Compound & Space group & System & Method & Remark & Result \\
\hline
Hf-Ti-In compound HfTiIn & P4/nmm & at the lattice parameters of HfZrIn & DFT-PBEsol & - & lowest zone-center optical phonon frequency (negative if imaginary) 63.93 1/cm \\
Sc-Hf-Zr-Ir compound Sc$_3$Hf$_2$ZrIr$_6$ & C2/m & - & PET-MAD-S 1.6 (machine-learned potential) & - & polycrystalline shear wave velocity 2.070 km/s; θ$_D$^el 268.2 K \\
BaB$_2$SiSe$_6$ & P1 & - & DFT (r2SCAN) & - & conduction-band effective mass 0.52 m_e \\
Hg$_2$Mn$_3$S$_2$Te$_3$ & R3m & at the lattice parameters of Hg$_2$Zn$_3$S$_2$Te$_3$ & DFT (r2SCAN) & - & magnetic moment per atom 1.50 μB per atom \\
Si$_3$Ge$_2$Sn & I-4m2 & - & vdW-DF3-opt2 & - & volume 23.3 Å³/atom \\
Ti2Bi & I4/mmm & +1% biaxial strain in the (100) plane & HISS & doubtful: the cells may be in different spin or electronic states, so their differences needn't come from the stated change & N(E) within ~0.2 eV of E$_F$ 0.508 states/eV per atom; elastic strain energy 0.009 meV per atom \\
Mg$_2$Sn$_2$P$_3$As & C2 & +0.75% (001) biaxial strain & DFT-PBEsol & - & computed E$_g$^dir 1.021 eV \\
yttrium zirconium nitride YZr$_2$N$_3$ & P-3m1 & - & DFT-PBEsol & without LO-TO splitting & ω$_{max}$(Γ) 499 1/cm \\
In$_4$NAs$_3$ & Pmm2 & - & DFT (r2SCAN) & without LO-TO splitting & ω$_{max}$(Γ) 480 1/cm \\
YAl3O6 & R-3 & - & DFT-PBEsol & - & hole effective mass (harmonic mean over directions) 1.358 m_e; VRH shear modulus G 103.7 GPa; E$_{Hill}$ 260.3 GPa; C$_{11}$ 397.8 GPa; C$_{12}$ 132.5 GPa; C$_{13}$ 66.96 GPa \\
Rb2BaMgSb2 & P-4m2 & - & DFT (r2SCAN) & - & volume 42.5 Å³/atom \\
manganese chromium selenide MnCr$_2$Se$_4$ & P-1 & -2% (001) biaxial strain & HISS & doubtful & volume 20.2 Å³/atom \\
Nb-V-W compound NbV$_3$W$_2$ & P3m1 & - & hybrid DFT (HSE06) & - & E$_f$ -0.02 eV/atom \\
Cd$_4$Se$_2$STe & Cmmm & - & DFT (LDA) & - & volume 21.9 Å³/atom \\
magnesium silver aluminum sulfide Mg$_2$AgAlS$_4$ & I-42m & - & r2SCAN+D3(BJ) & - & computed band gap E$_g$ 3.01 eV \\
NbV2B6 & P6/mmm & - & PET-OMAD-S (machine-learned potential) & - & E$_f$ -0.76 eV/atom \\